First-principles data

DFT (r2SCAN) gives Nb4Ru5In [P4/mmm] an unscreened plasma frequency of 3.63 eV, an rms electron group velocity at E_F of 2.94 ×10⁵ m/s, a product of electrical resistivity ρ and carrier mean free path λ of 12.3 ×10⁻¹⁶ Ω m², a minimum unscreened plasma frequency of 1.31 eV, a largest principal plasma frequency of 4.35 eV and a resistivity scaling figure of merit ρλ for the best axis of 8.69 ×10⁻¹⁶ Ω m².

DFT (r2SCAN) predicts that CeSi₃N₅ [P2₁2₁2₁] has an average Bader volume per Ce atom of 18.8 Å³, an average Bader volume per Si atom of 3.1 Å³ and an average Bader volume per N atom of 15.5 Å³.